Calculations on Li4CoO3 (lithium cobalt oxide) [Cc, no. 9] with PBE+U yield an energy of formation of -1.88 eV/atom.